Simulation summary

Compound & Space group & Case & Theory & Remark & Result \\
\hline
K2AgMnBr6 & C2/m & no spin & MGGAC & - & computed bandgap energy 0.00 eV \\
orthorhombic MoGaO$_{4}$ & Cmmm & - & MACE-MPA-0 (machine-learned potential) & doubtful: it relaxed to a cell whose proportions differ from the given one's by over 8% & bulk elastic modulus 197 GPa \\
hexagonal PtCu$_{15}$ & P$\bar{6}$m2 & - & optB88-vdW & - & mean density of states in a window of roughly ±0.4 eV centred on E$_{F}$ 0.335 states/eV per atom \\
rock-salt GaTe & Fm-3m & +1% uniaxial strain along [110], other dimensions held & DFT-r2SCAN & - & mean density of states in a window of roughly ±0.2 eV centred on E$_{F}$ 0.399 states/eV per atom; average Fermi velocity 11.29 10⁵ m/s; ΔE vs. the undeformed cell 0.560 meV/atom; axial stress under uniaxial loading (tensile positive) 0.780 GPa \\